DFT results

RPBE//r2SCAN+rVV10 predicts that the reaction As (second layer) + Si (top layer) → As (top layer) + Si (second layer) (direct exchange between the top two layers; the two bonded atoms swap places directly, with no adatom or vacancy to help) on clean strained-Si (001) surface (2×1, +3.0% in-plane strain) (surface cell area 2.51 nm²) (remark: not checked against measurements; a bare dimer is flat rather than buckled in some state; a structure isn't fully relaxed; its electronic state is in doubt; on this stretched face a flat dimer may be lower) has a reaction energy (negative = exothermic) of -0.48 eV. RPBE//rev-vdW-DF2 predicts that H atom transfer from adsorbed CH3CH2CH3 to the Si-terminated C54-TiSi2(111) surface, leaving CH3CHCH3* (remark: not checked against measurements) has a reaction energy E_rxn, non-interacting separate adsorbates of 0.50 eV. optB88-vdW//rev-vdW-DF2 gives the dissociation of adsorbed Mo(NH2)F5 into adsorbed Mo(NH2)F4 and F on Mo/N-terminated β-Mo2N(001) (remark: this method puts whole depositions too far uphill) a reaction energy E_rxn, non-interacting separate adsorbates of -2.15 eV. RPBE//r2SCAN+rVV10 predicts that the ligand transfer F* + Sn(acac)2 → acac* + SnF(acac), which hands acac to a top In atom (originally bonded to 3 O and 3 F) on fluorine-terminated bixbyite-type In2O3(111) with a F surface density of 3.4 nm⁻² (surface unit cell of 1.78 nm²) (remark: not checked against measurements; the product has a lower form) has a reaction energy ΔE = E(separated products) − E(separated reactants) of 0.59 eV and a desorption energy of the product molecule of -0.32 eV. rev-vdW-DF2//r2SCAN+rVV10 gives the etch step (*Si)Si(OH)3 + H2O(g) + H2O(g) → *SiH + H2O(g) + Si(OH)4(g) (H2O breaking the last Si-Si back bond, with a second H2O as the proton's relay; once the site has reacted with 2 H2O) on Si(111) with a monolayer of H (one on each outermost Si atom) (1.15 nm² supercell) (remark: not checked against measurements; may include the relief of strain in an etched pit) a reaction energy ΔEr (free reactants → free products) of -1.20 eV, an adsorbed product complex energy with respect to the isolated reactants of -1.98 eV and a total desorption energy of the two gaseous products of 0.78 eV. RPBE//rev-vdW-DF2 gives the reaction Co(Cp)* + H* → Co* + CpH* on Co/Si-terminated CoSi(100) (remark: this method puts whole depositions too far uphill) a reaction energy E_rxn, non-interacting separate adsorbates of 1.51 eV. RPBE//rev-vdW-DF2 predicts that AlH(CH2CHCH2)* → AlH* + CH2CHCH2* on Al/Rh-terminated RhAl(110) (remark: this method puts whole depositions too far uphill) has a reaction energy E_rxn, non-interacting separate adsorbates of 0.26 eV. RPBE//rev-vdW-DF2 predicts that the reaction Ni(CH3CH(CH3)NCHCHNC(CH3)CH3)(iPr-dad)* → Ni(iPr-dad)* + CH3CH(CH3)NCHCHNC(CH3)CH3* on Ni/Si-terminated NiSi(111) (iPr-dad: 1,4-diisopropyl-1,4-diazabutadiene) (remark: this method puts whole depositions too far uphill; the surface itself rearranges) has a reaction energy E_rxn, non-interacting separate adsorbates of -1.50 eV. rev-vdW-DF2//r2SCAN+rVV10 predicts that the reaction C4H12NSi* + H2 → C4H13NSi + H* at a full inhibitor layer of bis(dimethylamino)dimethylsilane (bound by SiMe2(NMe2)2 → SiC4H12N* + C2H6N*; 1.1 per nm²) on bare TiN(100) (1.78 nm² cell) (remark: r2SCAN+rVV10 missed its lab check on layers' densities and losses; other bonds change too) has a net reaction energy with reactants and products at infinite separation of 1.86 eV. HSE06-D3(BJ)//r2SCAN+rVV10 predicts that the reaction [C3H6Cl2Si]H* + RuO4 → [C3H6Cl2Si]ORuO2(OH)* at a full inhibitor layer of trichloro(propyl)silane (bound by Si(nPr)Cl3 + H* → SiC3H7Cl2* + HCl; 2.6 per nm²) on amorphous Si3N4 with 4.3 NH2 and 4.3 NH per nm² (1.16 nm² cell) (remark: not checked against measurements; its edge-sharing tetrahedra may be unusually reactive; one patch of a glass that a learned potential made; the slab has a lower form) has a reaction energy before product desorption, relative to the separated reactants of -1.64 eV. ωB97M-V//r2SCAN+rVV10 predicts that the reaction O-H* + Hf(OiPr)4 → O-Hf(OiPr)3* + iPrOH (Hf(OiPr)4 = tetraisopropoxohafnium) at a full inhibitor layer of bis(dimethylamino)dimethylsilane (bound by SiMe2(NMe2)2 + H* → SiC4H12N* + C2H7N; 2.1 per nm²), less one molecule per cell, on a-SiO2 (4.1 OH/nm²) (1.45 nm² surface unit cell) (remark: not checked against measurements; one patch of a glass that a learned potential made; the reference layer relaxed to a lower form; the separated products may be too high; the slab has a lower form) has a net reaction energy with reactants and products at infinite separation of -1.03 eV. ωB97M-V//r2SCAN+rVV10 gives the reaction Si(nBu)(OH)3 → C4H11O3Si* + H* (by O-H scission; Si(nBu)(OH)3 = butyltrihydroxysilane) on amorphous Al2O3 with 7.2 OH per nm² (1.11 nm² cell) (remark: not checked against measurements; one patch of a glass that a learned potential made; the slab has a lower form) a reaction energy before product desorption, relative to the separated reactants of -1.55 eV.